First-principles data

r²SCAN molecular dynamics predicts that a recoiling O atom in IGZO (layered, ordered Ga/Zn sites, lattice constants b < a < c, 1 Ga + 3 In neighbours, 182 atoms, T = 0 K, PKA direction [-0.93 1 -0.13], 51° from the nearest bond direction, impact parameter 0.7 Å on the O atom 3.3 Å along the path, single run with E_PKA = 20.6 eV) (remark: may be off, as a trajectory didn't conserve energy well) has a distance between the recoiling atom and its original site 28.31 fs into the recoil of 3.13 Å, a distance between the recoiling atom and its original site 41.35 fs into the recoil of 3.69 Å, a distance between the recoiling atom and its original site 62.16 fs into the recoil of 4.36 Å, a distance between the recoiling atom and its original site 92.79 fs into the recoil of 5.34 Å, a distance between the recoiling atom and its original site 140.37 fs into the recoil of 5.07 Å and a distance between the recoiling atom and its original site 207.97 fs into the recoil of 5.14 Å.